DFT results

formula & theory & remark & nearest-neighbour distance to Co at the preferred adsorption site [angstrom] & height above the topmost atom of the clean surface at the most stable adsorption site [angstrom] & Bader charge at the most stable site [e] & adatom local spin magnetic moment, magnitude, by Hirshfeld analysis at the energetically most favourable site [μ_B] \\
\hline
isolated Mo adatom on Co(0001) with 25% Zr in the top layer & RPBE & functionals disagree on its spin; the added element's arrangement is assumed & 2.26 & 1.14 & -0.10 & 0.44 \\